DFT results

Formula, Space group, Case, Theory, Remark, Result
amorphous In2O3, -, "In atom (neighbours O at 2.13, 2.17, 2.19, 2.22 and 2.33 Å; H at 1.91 Å; nearest metal In at 3.25 Å; 1.91 Å from the defect) at an O vacancy holding one H (charge +1; as H on metal; the missing O was bonded to 4 In; nearest metals In at 2.1 Å, In at 2.1 Å, In at 2.4 Å, In at 2.5 Å and In at 3.5 Å)", HSE06 ΔSCF on r²SCAN geometries, "not checked against measurements; a learned potential made the glass; without the cell's charged background, about 0.2 eV higher per unit of positive charge", ΔE_B(In 3d) with respect to the pristine-film In average 0.27 eV
monoclinic HfO2, P21/c, "In on Hf's site next to interstitial Cu, charge 0, atom: In with 7 O at 2.13 to 2.47 Å and 1 Cu at 2.46 Å, part of the defect", PBEsol ΔSCF on r²SCAN geometries, "such values missed their lab check, which had only other elements", In 3d core-level binding energy shift relative to substitutional In on the Hf site in charge state -1 0.30 eV
amorphous indium gallium zinc oxide with an atomic ratio of In:Ga:Zn = 3:1:2, -, "In atom (with a share of the trapped electrons; neighbours O at 2.08, 2.12, 2.19, 2.20 and 2.34 Å; nearest metal Ga at 3.07 Å; 2.19 Å from the defect) at an O vacancy with one H 4.4 Å away (charge -1; as H on metal; the missing O was bonded to 3 In; the metals nearest to the vacant site are In at 1.5 Å, In at 2.2 Å, Ga at 2.5 Å, In at 2.7 Å and In at 3.5 Å)", HSE06 ΔSCF on r²SCAN geometries, "not checked against measurements; a learned potential made the glass; it may ionize in a larger cell; metals trap two of the electrons, and in HSE06 such forms are almost never as stable as charge +1; includes a lasting rearrangement of the glass; without the cell's charged background, about 0.2 eV higher per unit of positive charge", ΔE_B(In 3d) with respect to the pristine-film In average -0.23 eV
amorphous indium gallium zinc oxide with an atomic ratio of In:Ga:Zn = 3:2:1, -, "In atom (with a share of the trapped electrons; neighbours O at 2.08, 2.13, 2.16 and 2.19 Å; nearest metal In at 2.90 Å; 4.51 Å from the defect) at interstitial H (charge -1; as a hydroxyl; nearest metals Ga at 2.4 Å, In at 2.5 Å, In at 2.8 Å, In at 3.0 Å and In at 3.6 Å)", r²SCAN ΔSCF, "not checked against measurements; a learned potential made the glass; it may ionize in a larger cell; metals trap two of the electrons, and in HSE06 such forms are almost never as stable as charge +1; without the cell's charged background, about 0.2 eV higher per unit of positive charge", ΔE_B(In 3d) with respect to the pristine-film In average -0.26 eV
a-In-Ga-O (cation ratio In:Ga = 1:1), -, "In atom (with a share of the trapped electrons; neighbours O at 2.11, 2.16, 2.19 and 2.44 Å; nearest metal Ga at 2.57 Å; 1.87 Å from the defect) at an O vacancy with one H 2.4 Å away (charge -1; as H on metal; the missing O was bonded to 1 In and 2 Ga; the metals nearest to the vacant site are Ga at 1.3 Å, In at 1.9 Å, Ga at 2.2 Å, Ga at 3.6 Å and In at 3.6 Å)", r²SCAN ΔSCF, "not checked against measurements; a learned potential made the glass; metals trap two of the electrons, and in HSE06 such forms are almost never as stable as charge +1; without the cell's charged background, about 0.2 eV higher per unit of positive charge", ΔE_B(In 3d) with respect to the pristine-film In average -0.48 eV
a-In-Zn-O (cation ratio In:Zn = 1:1), -, "In atom (neighbours O at 2.17, 2.20, 2.20, 2.23, 2.30 and 2.45 Å; nearest metal In at 3.03 Å), defect-free, melt-quenched sample 5", LAK ΔSCF on r²SCAN geometries, not checked against measurements; a learned potential made the glass, ΔE_B(In 3d) with respect to the pristine-film In average 0.48 eV
amorphous In-Ga-Zn oxide (In:Ga:Zn = 2:3:1), -, "In atom (neighbours O at 2.04, 2.09, 2.17, 2.21 and 2.27 Å; nearest metal Ga at 3.09 Å), defect-free, quenched sample 6", r²SCAN ΔSCF, not checked against measurements; a learned potential made the glass, ΔE_B(In 3d) with respect to the pristine-film In average 0.00 eV
a-In-Ga-O (cation ratio In:Ga = 2:1), -, "In atom (neighbours O at 2.09, 2.16, 2.16, 2.30 and 2.33 Å; H at 1.80 Å; nearest metal Ga at 3.06 Å; 1.8 Å from the defect) at an O vacancy holding one H (charge -1; as H on metal; the missing O was bonded to 2 In and 2 Ga; nearest metals In at 1.9 Å, Ga at 2.1 Å, In at 2.2 Å, Ga at 2.3 Å and Ga at 3.4 Å)", r²SCAN ΔSCF, "not checked against measurements; a learned potential made the glass; it may ionize in a larger cell; metals trap two of the electrons, and in HSE06 such forms are almost never as stable as charge +1; includes a lasting rearrangement of the glass; without the cell's charged background, about 0.2 eV higher per unit of positive charge", ΔE_B(In 3d) with respect to the pristine-film In average -0.48 eV
amorphous indium gallium zinc oxide with an atomic ratio of In:Ga:Zn = 1:1:4, -, "In atom (with a share of the trapped electrons; neighbours O at 2.13, 2.13 and 2.18 Å; nearest metal Ga at 2.65 Å; 3.42 Å from the defect) at interstitial H (charge -1; as a hydroxyl; nearest metals Zn at 2.5 Å, Zn at 2.7 Å, Zn at 2.8 Å, Zn at 2.8 Å and Ga at 3.0 Å)", r²SCAN ΔSCF, "not checked against measurements; a learned potential made the glass; metals trap two of the electrons, and in HSE06 such forms are almost never as stable as charge +1; without the cell's charged background, about 0.2 eV higher per unit of positive charge", ΔE_B(In 3d) with respect to the pristine-film In average 0.13 eV
amorphous InGaZnO4 of low density (5.24 g/cm³), -, "In atom (with a share of the trapped electrons; neighbours O at 2.07, 2.22, 2.50 and 2.51 Å; nearest metal Zn at 2.54 Å; 1.91 Å from the defect) at an O vacancy with one H 2.5 Å away (charge -1; as H on metal; the missing O was bonded to 1 In and 2 Zn; the metals nearest to the vacant site are Zn at 1.2 Å, In at 1.9 Å, Zn at 2.8 Å, Ga at 3.1 Å and Ga at 3.4 Å)", HSE06 ΔSCF on r²SCAN geometries, "not checked against measurements; a learned potential made the glass; metals trap two of the electrons, and in HSE06 such forms are almost never as stable as charge +1; without the cell's charged background, about 0.2 eV higher per unit of positive charge", ΔE_B(In 3d) with respect to the pristine-film In average -0.40 eV
amorphous indium gallium zinc oxide with an atomic ratio of In:Ga:Zn = 1:4:1, -, "In atom (with a share of the trapped electrons; neighbours O at 2.08, 2.12, 2.18, 2.54 and 2.60 Å; nearest metal Ga at 3.01 Å; 1.94 Å from the defect) at an O vacancy (charge 0; the missing O was bonded to 1 In and 2 Ga; nearest metals Ga at 1.3 Å, In at 1.9 Å, Ga at 2.0 Å, Zn at 3.3 Å and Ga at 3.4 Å)", HSE06 ΔSCF on r²SCAN geometries, not checked against measurements; a learned potential made the glass, ΔE_B(In 3d) with respect to the pristine-film In average -0.19 eV
a-SiO2 on a-InGaZnO4, -, In atom (bonded to 4 O at 2.12 to 2.16 Å and 1 S at 2.48 Å; bonded to the added S; 0.8 Å into the amorphous InGaZnO4 from the interface) at an O vacancy with added S (charge 0; 1.5 Å into the amorphous InGaZnO4 from the interface) in a stack, HSE06 ΔSCF, atoms' shifts narrowly missed their lab check; one small model of the interface, In 3d chemical shift relative to the same atom in the absence of the defect 0.07 eV
amorphous indium gallium zinc oxide with an atomic ratio of In:Ga:Zn = 5:1:6, -, "In atom (with a share of the trapped electrons; neighbours O at 2.07, 2.17 and 2.18 Å; nearest metal In at 2.89 Å; 1.57 Å from the defect) at an O vacancy with one H 2.6 Å away (charge -1; as H on metal; the missing O was bonded to 2 In and 2 Zn; the metals nearest to the vacant site are In at 1.6 Å, In at 1.9 Å, Zn at 2.6 Å, Zn at 2.7 Å and Zn at 2.9 Å)", LAK ΔSCF on r²SCAN geometries, "not checked against measurements; a learned potential made the glass; it may ionize in a larger cell; metals trap two of the electrons, and in HSE06 such forms are almost never as stable as charge +1; without the cell's charged background, about 0.2 eV higher per unit of positive charge", ΔE_B(In 3d) with respect to the pristine-film In average -0.66 eV
amorphous indium gallium zinc oxide with an atomic ratio of In:Ga:Zn = 10:1:1, -, nearest metal to an H on metal at interstitial H (charge -1), LAK ΔSCF on r²SCAN geometries, "not checked against measurements; a learned potential made the glass; without the cell's charged background, about 0.2 eV higher per unit of positive charge; some sites aren't minima in HSE06; some sites include a lasting rearrangement of the glass; most sites probably have a lower form", "mean shift in In 3d core-electron binding energy (ΔCEBE) across 24 sites where the atom is indium, measured from that element's average in the defect-free film -0.11 eV; In 3d CLS (min. of 24 In sites, site BE minus average In BE in the defect-free film) -0.62 eV; In 3d BE shift vs. the defect-free film's In mean (highest of 24 sites occupied by In) 0.33 eV; average In 3d binding energy of the 10 sites bonded to 4 O and 1 H minus the average for In in the defect-free film 0.04 eV; average In 3d binding energy of the 14 sites bonded to 5 O and 1 H minus the average for In in the defect-free film -0.21 eV"
amorphous Al2O3 on amorphous InGaZnO4, -, In atom (bonded to 4 O at 2.03 to 2.11 Å and 1 F at 2.28 Å; bonded to the added F; 1.3 Å into the amorphous InGaZnO4 from the interface) at an O vacancy with added H and F (charge +2; 0.1 Å into the amorphous Al2O3 from the interface) in a stack, PBEsol ΔSCF on HSE06 geometries, atoms' shifts narrowly missed their lab check; one small model of the interface; includes a wider rearrangement of the stack, "In 3d chemical shift from the average binding energy in the bulk-like region of the amorphous InGaZnO4 in the absence of the defect 0.88 eV; initial-state component of the In 3d binding-energy shift, referenced to the average peak position inside the pristine a-InGaZnO4 0.73 eV; total minus initial-state In 3d BE shift, both measured from the mean line inside the amorphous InGaZnO4 with the defect absent 0.15 eV"
a-In-Zn-O (cation ratio In:Zn = 5:1), -, "In atom (neighbours O at 2.10, 2.15, 2.21 and 2.25 Å; H at 1.83 Å; nearest metal In at 3.53 Å; 1.83 Å from the defect) at an O vacancy holding two H (charge 0; as two H on metals; the missing O was bonded to 3 In; nearest metals In at 2.0 Å, In at 2.1 Å, In at 2.2 Å, In at 3.3 Å and Zn at 3.3 Å)", r²SCAN ΔSCF, not checked against measurements; a learned potential made the glass, ΔE_B(In 3d) with respect to the pristine-film In average 0.10 eV
a-In-Ga-O (cation ratio In:Ga = 3:1), -, "In atom (neighbours O at 2.07, 2.19, 2.21, 2.24 and 2.31 Å; H at 1.80 Å; nearest metal Ga at 3.07 Å; 1.8 Å from the defect) at interstitial H (charge -1; as H on metal; nearest metals In at 1.8 Å, In at 1.9 Å, In at 2.9 Å, In at 3.2 Å and In at 3.3 Å)", r²SCAN ΔSCF, "not checked against measurements; a learned potential made the glass; usually not the lowest form at this charge; without the cell's charged background, about 0.2 eV higher per unit of positive charge", ΔE_B(In 3d) with respect to the pristine-film In average -0.41 eV
a-HfO2 on a-InGaZn4O7, -, In atom (bonded to 5 O at 2.07 to 2.25 Å; 3.3 Å from the defect's centre; 0.6 Å into the amorphous InGaZn4O7 from the interface) at an O vacancy (charge 0; 2.0 Å into the amorphous InGaZn4O7 from the interface) in a stack, HSE06 ΔSCF, atoms' shifts narrowly missed their lab check; one small model of the interface; includes a wider rearrangement of the stack; atoms move off their sites, In 3d chemical shift from the average binding energy in the bulk-like region of the amorphous InGaZn4O7 in the absence of the defect 0.30 eV
a-In-Ga-O (cation ratio In:Ga = 1:5), -, "In atom (with a share of the trapped electrons; neighbours O at 2.10, 2.12, 2.15 and 2.24 Å; nearest metal Ga at 2.62 Å; 5.06 Å from the defect) at interstitial H (charge -1; as a hydroxyl; nearest metals In at 2.5 Å, Ga at 2.6 Å, Ga at 2.6 Å, In at 3.0 Å and Ga at 3.2 Å)", r²SCAN ΔSCF, "not checked against measurements; a learned potential made the glass; metals trap two of the electrons, and in HSE06 such forms are almost never as stable as charge +1; without the cell's charged background, about 0.2 eV higher per unit of positive charge", ΔE_B(In 3d) with respect to the pristine-film In average -0.61 eV
a-HfO2 on a-In2O3, -, In atom (bonded to 4 O at 2.02 to 2.08 Å; 2.1 Å from the defect's centre; 3.7 Å into the amorphous In2O3 from the interface) at an O vacancy with added 2 H (charge +4; 5.2 Å into the amorphous In2O3 from the interface) in a stack, HSE06 ΔSCF, atoms' shifts narrowly missed their lab check; one small model of the interface; includes a wider rearrangement of the stack; an unsure alignment; the passivant doesn't stay bonded at the defect, In 3d chemical shift from the average binding energy in the bulk-like region of the amorphous In2O3 in the absence of the defect 0.33 eV
amorphous In-Ga-Zn oxide (In:Ga:Zn = 2:1:3), -, "In atom (neighbours O at 2.07, 2.22, 2.24 and 2.29 Å; H at 1.78 Å; nearest metal In at 3.29 Å; 1.78 Å from the defect) at an O vacancy holding two H (charge +2; as one H on metal and a hydroxyl; the missing O was bonded to 3 In and 1 Zn; nearest metals In at 2.0 Å, Zn at 2.3 Å, In at 2.4 Å, In at 2.8 Å and Zn at 2.8 Å)", LAK ΔSCF on r²SCAN geometries, "not checked against measurements; a learned potential made the glass; without the cell's charged background, about 0.2 eV higher per unit of positive charge", ΔE_B(In 3d) with respect to the pristine-film In average 0.41 eV
a-HfO2 on a-InGaZnO4, -, In atom (bonded to 3 O at 2.30 to 2.34 Å; 2.8 Å from the defect's centre; 0.1 Å into the amorphous InGaZnO4 from the interface) at an O vacancy (charge 0; 1.9 Å into the amorphous HfO2 from the interface) in a stack, HSE06 ΔSCF, atoms' shifts narrowly missed their lab check; one small model of the interface; includes a wider rearrangement of the stack; atoms move off their sites; the carrier is trapped on other atoms nearby, In 3d chemical shift relative to the same atom in the absence of the defect -1.15 eV
amorphous indium gallium zinc oxide with an atomic ratio of In:Ga:Zn = 1:3:2, -, "In atom (with a share of the trapped electrons; neighbours O at 2.15, 2.20, 2.31 and 2.61 Å; nearest metal In at 2.87 Å; 5.34 Å from the defect) at interstitial H (charge -1; as a hydroxyl; nearest metals Ga at 2.4 Å, Zn at 2.5 Å, In at 2.6 Å, Zn at 2.8 Å and Zn at 2.8 Å)", r²SCAN ΔSCF, "not checked against measurements; a learned potential made the glass; metals trap two of the electrons, and in HSE06 such forms are almost never as stable as charge +1; without the cell's charged background, about 0.2 eV higher per unit of positive charge", ΔE_B(In 3d) with respect to the pristine-film In average -0.03 eV
a-In-Zn-O (cation ratio In:Zn = 2:1), -, "In atom (with a share of the trapped electrons; neighbours O at 2.15, 2.15, 2.19 and 2.59 Å; nearest metal In at 2.78 Å; 3.63 Å from the defect) at interstitial H (charge -1; as a hydroxyl; nearest metals Zn at 2.4 Å, In at 2.5 Å, Zn at 2.8 Å, Zn at 2.8 Å and Zn at 2.9 Å)", r²SCAN ΔSCF, "not checked against measurements; a learned potential made the glass; it may ionize in a larger cell; metals trap two of the electrons, and in HSE06 such forms are almost never as stable as charge +1; includes a lasting rearrangement of the glass; without the cell's charged background, about 0.2 eV higher per unit of positive charge", ΔE_B(In 3d) with respect to the pristine-film In average -0.21 eV
a-In-Ga-O (cation ratio In:Ga = 1:2), -, "In atom (with a share of the trapped electrons; neighbours O at 2.08, 2.30, 2.33, 2.39 and 2.41 Å; nearest metal In at 2.92 Å; 2.48 Å from the defect) at interstitial H (charge -1; as a hydroxyl; nearest metals In at 2.5 Å, In at 2.5 Å, In at 2.5 Å, Ga at 2.9 Å and Ga at 3.1 Å)", r²SCAN ΔSCF, "not checked against measurements; a learned potential made the glass; metals trap two of the electrons, and in HSE06 such forms are almost never as stable as charge +1; includes a lasting rearrangement of the glass; without the cell's charged background, about 0.2 eV higher per unit of positive charge", ΔE_B(In 3d) with respect to the pristine-film In average -0.57 eV
a-In-Zn-O (cation ratio In:Zn = 1:2), -, "In atom (neighbours O at 2.06, 2.19, 2.22, 2.24 and 2.25 Å; H at 1.84 Å; nearest metal In at 3.02 Å; 1.84 Å from the defect) at an O vacancy holding two H (charge 0; as two H on metals; the missing O was bonded to 2 In and 2 Zn; nearest metals Zn at 1.9 Å, In at 2.4 Å, Zn at 2.6 Å, In at 2.8 Å and Zn at 3.0 Å)", LAK ΔSCF on r²SCAN geometries, not checked against measurements; a learned potential made the glass, ΔE_B(In 3d) with respect to the pristine-film In average -0.44 eV
amorphous indium gallium zinc oxide with an atomic ratio of In:Ga:Zn = 2:1:1, -, nearest metal to an H on metal at an O vacancy holding two H (charge 0), LAK ΔSCF on r²SCAN geometries, not checked against measurements; a learned potential made the glass; some sites include a lasting rearrangement of the glass, In 3d BE shift vs. the defect-free film's In mean (highest of 8 sites occupied by In) 0.64 eV; 1-standard-deviation spread of the In 3d XPS chemical shift over the 8 sites at which that atom is indium 0.22 eV; average In 3d binding energy of the 5 sites bonded to 4 O and 1 H minus the average for In in the defect-free film 0.29 eV; average In 3d binding energy of the 3 sites bonded to 5 O and 1 H minus the average for In in the defect-free film 0.08 eV
a-In-Zn-O (cation ratio In:Zn = 1:5), -, "In atom (with a share of the trapped electrons; neighbours O at 2.11, 2.21, 2.21 and 2.57 Å; nearest metal Zn at 2.55 Å; 3.24 Å from the defect) at interstitial H (charge -1; as a hydroxyl; nearest metals Zn at 2.4 Å, Zn at 2.4 Å, Zn at 2.7 Å, Zn at 2.7 Å and Zn at 3.0 Å)", r²SCAN ΔSCF, "not checked against measurements; a learned potential made the glass; it may ionize in a larger cell; metals trap two of the electrons, and in HSE06 such forms are almost never as stable as charge +1; includes a lasting rearrangement of the glass; without the cell's charged background, about 0.2 eV higher per unit of positive charge", ΔE_B(In 3d) with respect to the pristine-film In average -0.32 eV
Ge, -, "defect pair of Li in an interstitial position and substitutional In (Li_i–In_Ge), at the measured lattice, charge 0, atom: In with 4 Ge at 2.51 to 2.60 Å and 1 Li at 2.59 Å, part of the defect", PBEsol ΔSCF on r²SCAN geometries, "such values missed their lab check, which had only other elements; one k-point can split like atoms by about 0.3 eV", In 3d core-level binding energy shift relative to substitutional In on the Ge site in charge state -1 0.39 eV
GaN, -, "defect pair of a vacant Ga site and a substitutional In impurity at the Ga site (Va_Ga–In_Ga), charge -3, atom: In with 4 N at 2.03 to 2.16 Å, part of the defect", r²SCAN ΔSCF, "such values missed their lab check, which had only other elements", "In 3d core-level binding energy shift relative to substitutional In on the Ga site in charge state 0 -1.38 eV; initial-state component of the In 3d XPS chemical shift, referenced to indium substituting for gallium in the 0 charge state -1.37 eV; core-hole screening contribution to the In 3d binding-energy shift with respect to substitutional In_Ga with charge 0 -0.01 eV"
amorphous indium gallium zinc oxide with an atomic ratio of In:Ga:Zn = 4:1:1, -, "In atom (with a share of the trapped electrons; neighbours O at 2.16, 2.18, 2.19 and 2.27 Å; nearest metal In at 2.83 Å; 2.3 Å from the defect) at an O vacancy holding one H (charge -1; as H on metal; the missing O was bonded to 3 In and 1 Zn; nearest metals In at 1.9 Å, Zn at 2.2 Å, In at 2.3 Å, In at 2.5 Å and Ga at 3.2 Å)", r²SCAN ΔSCF, "not checked against measurements; a learned potential made the glass; it may ionize in a larger cell; metals trap two of the electrons, and in HSE06 such forms are almost never as stable as charge +1; without the cell's charged background, about 0.2 eV higher per unit of positive charge", ΔE_B(In 3d) with respect to the pristine-film In average -0.58 eV
amorphous indium gallium zinc oxide with an atomic ratio of In:Ga:Zn = 1:2:1, -, "In atom (with a share of the trapped electrons; neighbours O at 2.04, 2.17 and 2.20 Å; nearest metal Ga at 2.85 Å; 1.79 Å from the defect) at an O vacancy (charge 0; the missing O was bonded to 1 In, 1 Ga and 1 Zn; nearest metals Ga at 1.7 Å, In at 1.8 Å, Zn at 1.9 Å, Ga at 3.7 Å and In at 4.0 Å)", r²SCAN ΔSCF, not checked against measurements; a learned potential made the glass, ΔE_B(In 3d) with respect to the pristine-film In average -0.18 eV